Computed values

Q: What does HSE06 hybrid DFT give for the point defect V$_{Sc}^{0}$ in Sc$_{2}$C$_{3}$N$_{6}$ (C2/m, No. 12) (33 atoms per supercell, pure elements as reference) (remark: doubtful: it includes the strain energy of another functional's geometry)?
A: The defect formation enthalpy ΔH$_{f}$ is 10.87 eV.